Computed values

Cl segregated at the Σ9 (221)[11̄0] symmetric tilt grain boundary in fcc Rh, solute coverage of one atom per 0.87 nm² by RPBE (remark: the same calculation in r2SCAN missed its lab check) -> segregation energy at the preferred site with respect to the substitutional position in bulk Rh (negative = exothermic) -1.12 eV